First-principles data

## the gas-phase dissociation SbCl3(OH2) → SbCl2(OH2) + Cl
CCSD(T)//ωB97X-D3(BJ) results
remark: not checked against measurements
bond dissociation energy at 0 K: 3.41 eV

## the gas-phase dissociation AsO2(OH) → AsO2 + OH
CCSD(T)//ωB97X-D3(BJ) results
remark: not checked against measurements
bond dissociation energy at 0 K: 3.28 eV

## the gas-phase dissociation ZrF4(OMe2) → ZrF3(OMe2) + F
B2GP-PLYP-D3(BJ)//ωB97X-D3(BJ) results
remark: not checked against measurements
bond dissociation energy at 0 K: 6.78 eV

## removal of SiH₃O from gaseous SiCl₃(OSiH₃) to leave SiCl₃
ωB97M-V//ωB97X-D3(BJ) results
remark: not checked against measurements
bond dissociation energy at 0 K: 5.79 eV

## gas-phase dissociation BCl2(acac) → BCl(acac) + Cl, acac: acetylacetonato
PBE0-D3(BJ)//ωB97X-D3(BJ) results
remark: not checked against measurements
bond dissociation energy at 0 K: 3.27 eV

## loss of one Rh atom from Rh(OH) to give OH in the gas phase
r2SCAN-D4//ωB97X-D3(BJ) results
remark: not checked against measurements; a ground state's spin is unsure; an atom's spin-orbit lowering may be too small
bond dissociation energy at 0 K: 3.05 eV

## gas-phase dissociation Nb(NtBu)(NEt2)2 → Nb(NEt2)2 + NtBu
ωB97M-V//ωB97X-D3(BJ) results
remark: not checked against measurements
bond dissociation energy at 0 K: 5.35 eV

## gas-phase dissociation ZnMe(SiCl3) → Zn(SiCl3) + CH3
r2SCAN-D4//ωB97X-D3(BJ) results
remark: not checked against measurements
bond dissociation energy at 0 K: 2.82 eV

## removal of NH₂ from gaseous CoF(NH₂) to leave CoF
ωB97M-V//ωB97X-D3(BJ) results
remark: not checked against measurements; a ground state's spin is unsure; spin-contaminated
bond dissociation energy at 0 K: 3.44 eV

## the gas-phase dissociation VOCl3 → VOCl2 + Cl
CCSD(T)//ωB97X-D3(BJ) results
remark: not checked against measurements; some of this molecule's thresholds have a large triples correction
bond dissociation energy at 0 K: 3.47 eV

## gas-phase dissociation Ru(PhEt) → Ru + PhEt, PhEt: ethylbenzene
r2SCAN-D4//ωB97X-D3(BJ) results
remark: not checked against measurements; an atom's spin-orbit lowering may be too small
bond dissociation energy at 0 K: 1.93 eV

## CBrI + I channel of gas-phase CBrI₂ dissociation
B2GP-PLYP-D3(BJ)//ωB97X-D3(BJ) results
remark: not checked against measurements
bond dissociation energy at 0 K: 1.92 eV

## HfCl₂(NCO) + Cl channel of gas-phase HfCl₃(NCO) dissociation
B2GP-PLYP-D3(BJ)//ωB97X-D3(BJ) results
remark: not checked against measurements
bond dissociation energy at 0 K: 5.31 eV

## gas-phase dissociation GaCp → Ga + Cp
r2SCAN-D4//ωB97X-D3(BJ) results
remark: not checked against measurements
bond dissociation energy at 0 K: 3.58 eV

## gas-phase dissociation AlMe2(OiPr) → AlMe(OiPr) + CH3
B2GP-PLYP-D3(BJ)//ωB97X-D3(BJ) results
remark: not checked against measurements
bond dissociation energy at 0 K: 3.45 eV

## GeFBr + Br channel of gas-phase GeFBr₂ dissociation
ωB97M-V//ωB97X-D3(BJ) results
remark: not checked against measurements
bond dissociation energy at 0 K: 1.20 eV